Computed values

Ga4Te2SeS [P3m1, trigonal], tin-on-gallium substitution (Sn_Ga) (site 4 of 4), substitution level 1/16 by PBE+rVV10L (remark: doubtful: it includes the strain energy of another functional's geometry) → ΔE_sub 1.04 eV
AlBNP [P3m1, trigonal], zinc-on-aluminum substitution (Zn_Al), substitution level 1/9 by PBE+D3(BJ) → ΔE_sub 4.11 eV
Ga3Al2As4Sb [Cm, monoclinic], lead-on-gallium substitution (Pb_Ga) (site 3 of 3), substitution level 1/9 by PET-OMAD-S (machine-learned potential) → ΔE_sub 1.38 eV
NbN [P-3m1, trigonal], chlorine-on-nitrogen substitution (Cl_N), substitution level 1/18 by MACE-MPA-0 (machine-learned potential) → ΔE_sub 2.99 eV
CaMnAsBi [I-4m2, tetragonal], iron-on-manganese substitution (Fe_Mn), +3% biaxial strain in the (001) plane (indexed on the ordered cell), 1 in 10 by DFT-LDA (remark: doubtful: it includes the strain energy of another functional's geometry) → ΔE_sub 0.23 eV
BaPtP [P213, cubic], rubidium-on-barium substitution (Rb_Ba), substitution level 1/8 by MACE-MPA-0 (machine-learned potential) → ΔE_sub 1.48 eV
Ga5Al2Sb7 [Imm2, orthorhombic], silicon-on-gallium substitution (Si_Ga) (site 1 of 3), substitution level 1/10 by LAK (remark: doubtful: it includes the strain energy of another functional's geometry) → ΔE_sub 1.69 eV
LiF, cadmium-on-lithium substitution (Cd_Li), substitution level 1/16 by revPBE+D3(BJ) (remark: doubtful: it includes the strain energy of another functional's geometry) → ΔE_sub 6.53 eV
ordered Ga0.5Al0.5P [R3m, rhombohedral], indium-on-aluminum substitution (In_Al), substitution level 1/7 by DFT (r2SCAN) → ΔE_sub 0.52 eV
Ta2N [P-3m1, trigonal], selenium-on-nitrogen substitution (Se_N), substitution level 1/9 by DFT (PBEsol) → ΔE_sub 5.69 eV
Y3InN4 [R-3m], Cd substituting for Y (site 1 of 2), 1 in 12 by DFT (PBEsol) → ΔE_sub 5.53 eV
KInTe2 [I4/mcm], Pb substituting for In, 1 in 8 by DFT-LDA (remark: doubtful: it includes the strain energy of another functional's geometry) → ΔE_sub 0.81 eV
CuCd2GaS4 [I-42m], Ag substituting for Cu, 1 in 5 by r2SCAN+SOC (remark: doubtful: it includes the strain energy of another functional's geometry) → ΔE_sub 0.17 eV
W2Mo2S3Se5 [P3m1], Cr substituting for Mo (site 1 of 2), 1 in 6 by DFT-LDA (remark: doubtful: it includes the strain energy of another functional's geometry) → ΔE_sub 0.83 eV
Sb6S2Se3Te4 [P1, triclinic], iodine-on-tellurium substitution (I_Te) (site 4 of 4), substitution level 1/8 by PET-OMAD-S+D3(BJ) (machine-learned potential) → ΔE_sub -0.33 eV
ordered GaTe0.75Se0.25 [P3m1, trigonal], antimony-on-tellurium substitution (Sb_Te) (site 2 of 3), substitution level 1/12 by PET-OMat-S (machine-learned potential) (remark: doubtful: it includes the strain energy of another functional's geometry) → ΔE_sub 1.18 eV